First-principles data

rev-vdW-DF2 predicts that the reaction MoO(Cp)* → Mo(Cp)* + O* on Mo(110) (remark: the barrier may be too low, as DFT didn't follow the whole path) has a Mo-O distance in the transition state (breaking bond) of 2.70 Å, a magnitude of the transition state's imaginary frequency (rigid slab) of 51 cm-1, a net Bader charge on the adsorbate in the transition state of -1.98 e and a zero-point correction to the forward barrier of -0.03 eV.